DFT results

polar o-phase (Pca21) ZrO₂(001) with IrAl(110) top and bottom contacts shorted together, 8 cation planes thick, CsCl-type IrAl strained to fit the film, abrupt single-domain model, polarization counted from cubic fluorite, polarized from bottom to top, with one O moved from the film's outermost layer into the electrode at the top interface, one per 80 Å², neutral cell, planes counted from the interface that the polarization points away from by r2SCAN+rVV10 (remark: not checked against measurements) => band shift due to the defect at cation plane 7, relative to E_F -0.26 eV, band shift due to the defect at cation plane 8, relative to E_F -0.11 eV